First-principles data

1. YCoC (P4$_2$/mmc, tetragonal), element: C, hole: whole: r²SCAN, with a whole hole (remark: may be 1 to 2 eV off in a magnet with no gap) C K-edge energy at the first inflection point (full core hole) 282.1 eV, position of the first C K-edge XANES peak (full core hole) 282.9 eV, position of the carbon K-edge absorption maximum in the full core-hole (FCH) approximation 287.5 eV